First-principles data

Compound; Symmetry; Theory; Result
orthorhombic La9Rh2Te7; Immm; r²SCAN+rVV10; "mean surface energy of the equilibrium shape 0.55 J/m²; share of the equilibrium shape on its main form of face 59 %; flatness of the equilibrium shape 1.4; elongation of the equilibrium shape 1.01; sphericity of the equilibrium shape 0.80; formation energy of a 5 nm particle -1.401 eV per atom"
cubic ScTaC2; Fd-3m; r2SCAN; "mean surface energy of the equilibrium shape 1.62 J/m²; flatness of the equilibrium shape 1; elongation of the equilibrium shape 1; formation energy of a 5 nm particle -0.652 eV per atom"